Calculated properties

Q: What does r2SCAN give for Zn9Ag2Ca (space group No. 141)?
A: The shear modulus of elasticity is 30 GPa and the Young's modulus of elasticity is 81 GPa.

Task: estimate the r²SCAN+U result for NbTiCrO6 (space group No. 102).
Answer: volumetric mass density 4.97 g/cm³ and ΔE vs. competing phases 7 meV per atom

Task: estimate the r²SCAN, against HSE06's band edges result for a substitutional copper impurity at the aluminum site in zinc-blende aluminum monophosphide (space group No. 216).
Answer: defect emission peak energy 0.48 eV and classical barrier for nonradiative carrier capture 0.35 eV

Q: What does r2SCAN give for a Ga3Ni2Pr(100) slab (space group No. 63)?
A: The r2SCAN-calculated energy of nondissociative adsorption of NH3 is -0.85 eV.

Task: estimate the r²SCANh result for LiAg7Hf4P8O32 (space group No. 1).
Answer: V/N 14.0 Å³ per atom

Task: estimate the r2SCAN result for AgGe3Te4 (space group Pm).
Answer: magnetization M 0.00 Bohr magnetons per atom

Task: estimate the the study of doping limits (r²SCAN+rVV10, against HSE06's band edges) result for ZnMgSeS (space group No. 156).
Answer: n-type doping limit below the conduction band minimum 0.03 eV and p-type dopability limit above the valence band edge -0.22 eV

Task: estimate the HSE06 result for Sr2(O2)F2 (space group C2/m).
Answer: calculated lowest direct bandgap 5.31 eV and calculated band gap including spin-orbit coupling 5.01 eV

Task: estimate the r2SCAN result for ZnPd16Si15 (space group No. 8).
Answer: volumetric mass density 7.70 g/cm³, ΔE vs. competing phases -4 meV per atom, crystal binding energy relative to isolated atoms 4.81 eV atom⁻¹ and total DOS at the Fermi energy 0.24 per eV per atom

Q: What does a hydrogen-like model (on r²SCAN+rVV10's band mass) give for lithium at an interstitial site in AuO (space group No. 12) (remark: a hydrogen-like estimate)?
A: The donor CTL below the CB minimum is 0.12 eV and the ionization energy of the deepest defect level, measured from the nearer band edge is 0.12 eV.

Q: What does r²SCAN+rVV10 give for Zn2CdMgS4 (space group No. 82)?
A: The V/N is 21.4 Å³ per atom.

Task: estimate the r2SCAN result for CaMgO2 (space group R-3m).
Answer: magnetization M 0.00 Bohr magnetons per atom

Task: estimate the r²SCAN+U result for Co3Al2Si3O12 (space group Ia-3d).
Answer: ΔH_f -2.64 eV atom⁻¹

Q: What does r²SCAN+rVV10 give for xenon(II) fluoride nitrate (XeNO3F) (space group No. 14)?
A: The self-trapped hole (STH) level above E_v is 1.81 eV and the self-trapped hole (STH) binding energy is 0.766 eV.

Q: What does r²SCANh give for GaIn7Sc24S48 (space group No. 146)?
A: The V/N is 21.3 Å³ per atom.

Q: What does r2SCAN give for Pd4Na3H9 (space group No. 166)?
A: The V/N is 9.5 Å³ per atom.

Task: estimate the the study of a defect (r²SCAN, against HSE06's band edges, with one trapped carrier's self-interaction removed) result for interstitial Ag in AlTaO4 (space group Pbcn).
Answer: defect formation energy at mid-gap under the most favorable growth conditions 5.51 eV and silver interstitial defect formation energy relative to the pure element, with the Fermi level at midgap 5.51 eV

Task: estimate the r2SCAN result for a neutral vacant scandium site in ScY3O6 (space group No. 148).
Answer: M_tot(with vacancy) − M_tot(pristine) 1 μ_B

Task: estimate the HSE06 result for Ag2CuPS4 (space group I-4).
Answer: V/N 20.3 Å³ per atom

Task: estimate the r²SCAN+rVV10 result for Cd4TeSeS2 (space group No. 82).
Answer: volumetric mass density 5.34 g/cm³, ΔE vs. competing phases 16 meV per atom and crystal binding energy relative to isolated atoms 2.77 eV atom⁻¹

Q: What does r²SCAN+rVV10 give for CrS2 (space group P-3m1)?
A: The exfoliation energy per unit area is 31.26 meV/Å^2.

Q: What does r²SCAN with spin-orbit coupling give for Hg8Te7Se (space group F-43m)?
A: The signed inversion gap at the r2SCAN level (positive if normal, negative if inverted) is -0.81 eV.

Task: estimate the r²SCAN+rVV10 result for Pb3Tb14Se24 (space group C2).
Answer: shear modulus of elasticity 32 GPa and Young's modulus of elasticity 83 GPa

Q: What does HSE06 give for InSiSe3 (space group P-31m)?
A: The calculated band-gap energy is 1.64 eV.

Q: What does r2SCAN give for Pd2Cu13 (space group P-1)?
A: The V/N is 12.0 Å³ per atom.

Task: estimate the r²SCAN+rVV10, averaged at 300 K result for Ba3SiO5 (space group I4/mcm).
Answer: average hole effective mass 1.34 m_e

Q: What does r2SCAN give for AlZnAsSe (space group No. 160)?
A: The volumetric mass density is 4.49 g/cm³, the ΔE vs. competing phases is 1 meV per atom and the crystal binding energy relative to isolated atoms is 3.35 eV atom⁻¹.

Task: estimate the r²SCAN+rVV10 result for Lu3SbO7 (space group No. 63).
Answer: magnetization M 0.00 Bohr magnetons per atom

Q: What does r2SCAN give for Al3Fe4Si (space group No. 123)?
A: The highest magnetic moment on any atom is 2.56 μ_B, the J_s is 0.00 T, the magnitude of the spin polarisation P at the Fermi energy is 0.00 % and the energy of the lowest non-ferromagnetic order relative to the ferromagnetic state is -28 meV per magnetic atom.

Q: What does r2SCAN give for Sn4Rh3 (space group No. 62)?
A: The volumetric mass density is 9.56 g/cm³, the ΔE vs. competing phases is 75 meV per atom, the crystal binding energy relative to isolated atoms is 4.58 eV atom⁻¹ and the total DOS at the Fermi energy is 0.19 per eV per atom.

Q: What does the study of a defect (r²SCAN, against HSE06's band edges) give for a substitutional lithium impurity at the mercury site in Cd2HgO3 (space group No. 166)?
A: The defect formation energy at mid-gap under the most favorable growth conditions is 2.12 eV and the mid-gap defect formation energy minimised over sites and allowed chemical potentials is 2.12 eV.

Q: What does r2SCAN give for a C15 Ir2Ca(111) slab (space group No. 227)?
A: The surface energy per unit area is 1.69 J m⁻².